Computed values

Formula & Symmetry & Case & Functional & Remark & Result \\
\hline
In3AlAs4 & Amm2 & on the lattice of In3AlP4 & revPBE0 & - & computed minimum direct band gap 2.239 eV \\
BaMgPd$_2$Ag$_2$ & P$\bar{3}$m1, no. 164 & - & PET-OMAD-S (machine-learned potential) & - & formation energy per atom -0.27 eV atom⁻¹ \\
B2 FeSi & - & (111) plane strained biaxially by +2% & DFT-PBEsol & - & average DOS within approximately ±0.2 eV of the Fermi level 0.315 states/eV per atom; strain energy per atom 9.830 meV atom⁻¹; mean in-plane normal stress in the tension-positive convention 7.734 GPa \\
Mg$_2$Al$_2$S$_3$Te$_2$ & P$\bar{3}$m1, no. 164 & at p = 3 GPa & rVV10 & - & lowest ω$_{opt}$(Γ) (< 0 if imaginary) 37.50 cm^-1 \\
Ba$_2$HgO$_2$Cl$_2$ & C2/m, no. 12 & - & DFT-PBEsol & - & ε(0) 11.3 \\
tetragonal LaVO4 & I41/amd & at 4.5 GPa & DFT-PBEsol & - & ε(0) 11.6 \\
tetragonal zircon BiVO$_4$ & I4$_1$/amd, no. 141 & +1.6% [100] uniaxial strain, lateral dimensions fixed & DFT-HSE06 & - & lowest ω$_{opt}$(Γ) (< 0 if imaginary) -34.08 cm^-1 \\
Cs$_3$P & P6/mmm, no. 191 & - & PET-OMat-S (machine-learned potential) & - & V/N 65.5 Å^3/atom \\
YScPdCu & F$\bar{4}$3m, no. 216 & - & SevenNet-0 (machine-learned potential) & - & aggregate compressional wave velocity V$_P$ 3.978 km/s; shear sound speed (polycrystalline) 1.413 km/s; Θ$_D$ (elastic) 176.8 K \\
MoP$_2$ & Cmc2$_1$, no. 36 & -1.5% [100] uniaxial strain, lateral dimensions fixed & PET-OMat-S (machine-learned potential) & without LO-TO splitting & highest-frequency Γ mode without LO–TO splitting 507 cm^-1 \\
LaAuNiZn & R3m, no. 160 & - & PET-OMat-S (machine-learned potential) & - & bulk modulus K 77 GPa \\
Sr2TiAlO6 & No. 225 & - & MACE-MPA-0 (machine-learned potential) & without LO-TO splitting & highest-frequency Γ mode without LO–TO splitting 700 cm^-1 \\